{"compound": "A-La2O3", "system": "Ge_La, charge 0, spin 1/2, about C3v symmetry, nucleus: Ge with 4 O at 1.89 to 1.93 Å, part of the defect and with the most spin", "method": "DD-PBE0 on HSE06 geometries", "remark": "this charge is never the stable one", "⁷³Ge quadrupolar coupling constant [MHz]": 22.3, "atomic spin population (Voronoi partitioning) [electrons]": 0.431}
{"compound": "rutile GeO2", "system": "Y_Ge, charge 0, spin 1/2, about Cs symmetry, nucleus: Ge with 6 O at 1.88 to 1.91 Å, 4.28 Å from the atom with the most spin, mean of 2 alike", "method": "r2SCAN on HSE06 geometries", "⁷³Ge quadrupolar coupling constant [MHz]": 16.0, "atomic spin population (Voronoi partitioning) [electrons]": -0.001}
{"compound": "wurtzite GaN", "space_group": "#186", "system": "Ge_Ga-N_i associate, charge +1, spin 1/2, about C1 symmetry, nucleus: Ge with 4 N at 1.80 to 1.88 Å, part of the defect, 2.66 Å from the atom with the most spin", "method": "DD-PBE0 on HSE06 geometries", "remark": "the sign means little, as η is near 1", "⁷³Ge quadrupolar coupling constant [MHz]": 15.3}
{"compound": "β-Si3N4", "space_group": "#176", "system": "Ge_Si-Mg_Si associate, charge -1, spin 1/2, about Cs symmetry, nucleus: Ge with 4 N at 1.81 to 1.82 Å, part of the defect, 1.82 Å from the atom with the most spin", "method": "PBEsol on HSE06 geometries", "⁷³Ge quadrupolar coupling constant [MHz]": -10.9, "atomic spin population (Voronoi partitioning) [electrons]": 0.001}
{"compound": "quartz (SiO2)", "space_group": "#154", "system": "Ge_Si-Na_i associate, charge 0, spin 1/2, about C1 symmetry, nucleus: Ge with 4 O at 1.82 to 1.91 Å, part of the defect and with the most spin", "method": "r2SCAN on HSE06 geometries", "remark": "this charge is never the stable one", "⁷³Ge quadrupolar coupling constant [MHz]": -43.9, "atomic spin population (Voronoi partitioning) [electrons]": 0.500}